Compound	Case	Method	Remark	Result
otherwise H-covered 4H-SiC(000-1) with bilayer steps	reaction C3H8(g) → CH(CH3)2* + H* (dissociative adsorption; CH(CH3)2 goes to the Si atom and H to the C atom) at an atom of a step's edge and a top atom bonded to it (bare Si and bare C), 2.62 nm² cell	transition-state theory on HSE06-D3(BJ)//r2SCAN+rVV10	r2SCAN+rVV10 missed its lab check on barriers	log10 k (s⁻¹) for barrier crossing from the adsorbed state, 1100 °C 7.8; log10 k (s⁻¹) for barrier crossing from the adsorbed state, 1350 °C 8.6
amorphous SiO$_2$ with a surface OH density of 4.1 nm⁻²	etch step (*O)3SiCl + HCl(g) + H2O(g) → (*O)2SiCl2 + *OH + H2O(g) (HCl breaking the Si-O back bond, with H2O as the proton's relay), scission of the 1.64 Å bond at the Si with starting bonds Si-O 1.60, 1.62, 1.64 Å and Si-Cl 2.04 Å, in-plane cell area 1.45 nm²	transition-state theory on HSE06-D3(BJ)//r2SCAN+rVV10 with a CCSD(T) cluster correction	r2SCAN+rVV10 missed its lab check on barriers; one patch of a glass that a learned potential made; one site of one small amorphous model; the reference surface relaxed to a lower form; the surface is metastable, as it has a lower form	log₁₀ of the surface reaction rate constant k (s⁻¹) from the adsorbed state at 25 °C -10.6; log₁₀ of the surface reaction rate constant k (s⁻¹) from the adsorbed state at 250 °C -1.2; log₁₀ of the surface reaction rate constant k (s⁻¹) from the adsorbed state at 600 °C 3.8
Si(100)-(2×1), with one H on each dimer atom	reaction Si-H* + Sn(NMe2)4 → Si-Sn(NMe2)3* + HNMe2 (ligand exchange on a hydrogen-ended surface), 1.18 nm² cell	transition-state theory on HSE06-D3(BJ)//r2SCAN+rVV10	not checked against measurements	log10 k (s⁻¹) for barrier crossing from the adsorbed state, 100 °C 6.4; log10 k (s⁻¹) for barrier crossing from the adsorbed state, 200 °C 7.8; log10 k (s⁻¹) for barrier crossing from the adsorbed state, 300 °C 8.7; log10 k (s⁻¹) for barrier crossing from the adsorbed state, 400 °C 9.3
otherwise H-passivated Si(001)-2×1 surface	reaction BH2* + H* → BH* + H2(g) (elimination from an adsorbed fragment; the group's H leaves with the other site's H) at the two atoms of one dimer (Ge-BH2 and Ge-H), slab model with a 2.36 nm² lateral cell	transition-state theory on ωB97M-V//r2SCAN+rVV10 with a CCSD(T) cluster correction	not checked against measurements; other bonds change too; the surface rearranged as it relaxed	lg(k/s⁻¹), path start → TS, at 400 °C 3.5; lg(k/s⁻¹), path start → TS, at 600 °C 6.2; lg(k/s⁻¹), path start → TS, at 800 °C 7.8; lg(k/s⁻¹), path start → TS, at 1000 °C 8.9
H-covered GaN(0001)-2×2 with N adatoms	reaction GaCl3(g) + H* → GaCl2* + HCl(g) (exchange with a surface group; the molecule's Cl atom bonds to the surface group's H atom, and the rest of the molecule stays on the surface) at a surface N adatom, 1.05 nm² cell	transition-state theory on HSE06-D3(BJ)//r2SCAN+rVV10	not checked against measurements; the products lie above the transition state; the saddle may be that of another motion	log10 k (s⁻¹) for barrier crossing from the adsorbed state, 700 °C -2.8; log10 k (s⁻¹) for barrier crossing from the adsorbed state, 900 °C 0.1; log10 k (s⁻¹) for barrier crossing from the adsorbed state, 1100 °C 2.1
clean Ge(001)-(2×1) surface	reaction P (second layer) + Ge (top layer) → P (top layer) + Ge (second layer) (direct exchange between the top two layers; the two bonded atoms swap places directly, with no adatom or vacancy to help), slab model with a 2.56 nm² lateral cell	transition-state theory on r2SCAN+rVV10	not checked against measurements; its electronic state is in doubt	base-10 logarithm of the rate constant (s⁻¹) at 300 °C, with an intermediate as the initial state -0.1; base-10 logarithm of the rate constant (s⁻¹) at 400 °C, with an intermediate as the initial state 2.0; base-10 logarithm of the rate constant (s⁻¹) at 500 °C, with an intermediate as the initial state 3.4
Ge(100)-(2×1):OH,H with one OH and one H per dimer and the OH groups aligned along one side of the row	reaction O-H* + SiH3(NiPr2) → O-SiH3* + HNiPr2 (first ligand exchange), slab model with a 1.28 nm² lateral cell	transition-state theory on r2SCAN+rVV10	this method missed its lab check on barriers; a higher saddle may lie on the way	log10 k (s⁻¹) for barrier crossing from the adsorbed state, 100 °C 5.2; log10 k (s⁻¹) for barrier crossing from the adsorbed state, 200 °C 6.7; log10 k (s⁻¹) for barrier crossing from the adsorbed state, 300 °C 7.6; log10 k (s⁻¹) for barrier crossing from the adsorbed state, 400 °C 8.2
β-Si3N4(0001) with 6.0 NH2 and 6.0 NH per nm²	reaction N-SiH2(NEt2)* + NH2 → N-SiH(NEt2)* + NH3 (hydrogen abstraction by a radical; following N-H* + SiH2(NEt2)2 → N-SiH2(NEt2)* + HNEt2; the grafted Si is bonded to one NH of the surface), 1.50 nm² cell	transition-state theory on HSE06-D3(BJ)//r2SCAN+rVV10 with a ωB97M-V cluster correction	not checked against measurements	log10 k for the surface reaction of the adsorbed reactant (k in s⁻¹, 300 °C) 10.3; log10 k for the surface reaction of the adsorbed reactant (k in s⁻¹, 400 °C) 10.5
hydroxylated α-Al2O3(0001), with 15.3 bridging OH per nm²	reaction O-H* + (O)2MoCl3* → (O)3MoCl2* + HCl (later ligand exchange; following O-H* + MoCl5 → O-MoCl4* + HCl and then O-H* + O-MoCl4* → (O)2MoCl3* + HCl; the grafted Mo is bonded to two O and one OH of the surface), 1.37 nm² cell	transition-state theory on r2SCAN+rVV10	this method missed its lab check on barriers; a higher saddle may lie on the way; the products lie above the transition state	base-10 logarithm of the rate constant (s⁻¹) at 100 °C, with an intermediate as the initial state 4.1; base-10 logarithm of the rate constant (s⁻¹) at 200 °C, with an intermediate as the initial state 6.1; base-10 logarithm of the rate constant (s⁻¹) at 300 °C, with an intermediate as the initial state 7.4; base-10 logarithm of the rate constant (s⁻¹) at 400 °C, with an intermediate as the initial state 8.3
Ru(0001) with 1.0×10¹⁴ cm⁻² F adsorbed on the terrace	etch step *RuF + *F → RuF2(g) (the Ru is an adatom, and takes F from the terrace), periodic surface cell, 1.01 nm² in area	transition-state theory on rev-vdW-DF2//r2SCAN+rVV10	not checked against measurements; a higher saddle may lie on the way; the products lie above the transition state	log10[k(25 °C)/s⁻¹] for crossing the barrier 3.6; log10[k(250 °C)/s⁻¹] for crossing the barrier 7.5; log10[k(600 °C)/s⁻¹] for crossing the barrier 9.5
β-Ga$_2$O$_3$(010), bare	reaction HfCl4 → HfCl3* + Cl* (dissociative adsorption), slab model with a 1.37 nm² lateral cell	transition-state theory on HSE06-D3(BJ)//r2SCAN+rVV10	r2SCAN+rVV10 missed its lab check on barriers	log10 k (s⁻¹) for barrier crossing from the adsorbed state, 100 °C 10.3; log10 k (s⁻¹) for barrier crossing from the adsorbed state, 200 °C 10.8; log10 k (s⁻¹) for barrier crossing from the adsorbed state, 300 °C 11.1; log10 k (s⁻¹) for barrier crossing from the adsorbed state, 400 °C 11.3
amorphous HfO2 with 6.7 OH per nm²	reaction O-H* + AlEt3 → O-AlEt2* + C2H6 (first ligand exchange), 1.19 nm² cell	transition-state theory on RPBE//r2SCAN+rVV10	r2SCAN+rVV10 missed its lab check on barriers; one patch of a glass that a learned potential made	log10 k (s⁻¹) for barrier crossing from the adsorbed state, 100 °C 10.6; log10 k (s⁻¹) for barrier crossing from the adsorbed state, 200 °C 10.9; log10 k (s⁻¹) for barrier crossing from the adsorbed state, 300 °C 11.1; log10 k (s⁻¹) for barrier crossing from the adsorbed state, 400 °C 11.2
Si(001) 2×1 surface, H-terminated away from the reaction site, with one Sn atom in the nearest top-layer site of the same kind not bonded to the reaction site	reaction SiH2Cl2(g) → SiH2Cl* + Cl* (dissociative adsorption) at the two atoms of one dimer (bare Si and bare Si), slab model with a 2.36 nm² lateral cell	transition-state theory on rev-vdW-DF2//r2SCAN+rVV10	r2SCAN+rVV10 missed its lab check on barriers	log10 k (s⁻¹) for barrier crossing from the adsorbed state, 800 °C 11.4; log10 k (s⁻¹) for barrier crossing from the adsorbed state, 1000 °C 11.5
Pt(111) with 0.9×10¹⁴ cm⁻² Cl adsorbed on the terrace	etch step *Pt + *Cl → PtCl(g) (the Pt is an adatom, and takes Cl from the terrace), periodic surface cell, 1.07 nm² in area	transition-state theory on r2SCAN+rVV10	not checked against measurements; its electronic state is in doubt; the products lie above the transition state; the saddle may be that of another motion	log10[k(25 °C)/s⁻¹] for crossing the barrier 9.3; log10[k(250 °C)/s⁻¹] for crossing the barrier 10.9; log10[k(600 °C)/s⁻¹] for crossing the barrier 11.7
GaN(11-20) clean surface	reaction Mg (adatom) + Ga (top layer) → Mg (top layer) + Ga (adatom) (an adatom's exchange into the top layer), slab model with a 1.14 nm² lateral cell	transition-state theory on r2SCAN+rVV10	not checked against measurements	lg(k/s⁻¹) at 700 °C 9.5; lg(k/s⁻¹) at 900 °C 10.1; lg(k/s⁻¹) at 1100 °C 10.5
Si$_{0.75}$Ge$_{0.25}$(001)-2×1:H	reaction H* + H* → H2(g) (recombinative desorption) at neighbouring atoms of two dimers in one row (Si-H and Si-H), slab model with a 2.41 nm² lateral cell	transition-state theory on HSE06-D3(BJ)//r2SCAN+rVV10	r2SCAN+rVV10 missed its lab check on barriers; one random arrangement of the alloy	lg(k/s⁻¹) at 400 °C -3.0; lg(k/s⁻¹) at 600 °C 1.0; lg(k/s⁻¹) at 800 °C 3.5; lg(k/s⁻¹) at 1000 °C 5.2
bare tetragonal SrTiO3(001), TiO2-ended	etch step *OH + *OH → *O + H2O(g) (H2O forming from OH and a neighbouring OH; once the site has reacted with 2 HBr), 1.21 nm² cell	transition-state theory on rev-vdW-DF2//r2SCAN+rVV10	not checked against measurements; the initial surface may have a lower form; the products lie above the transition state	log10[k(25 °C)/s⁻¹] for crossing the barrier 0.4; log10[k(250 °C)/s⁻¹] for crossing the barrier 5.7; log10[k(600 °C)/s⁻¹] for crossing the barrier 8.5
adsorbate-free Ge-terminated Si(001) surface with 2×1 periodicity	reaction C (adatom) + Ge (top layer) → C (top layer) + Ge (adatom) (an adatom's exchange into the top layer), slab model with a 2.36 nm² lateral cell	transition-state theory on RPBE//r2SCAN+rVV10	not checked against measurements	lg(k/s⁻¹) at 400 °C 6.5; lg(k/s⁻¹) at 600 °C 7.9; lg(k/s⁻¹) at 800 °C 8.8; lg(k/s⁻¹) at 1000 °C 9.4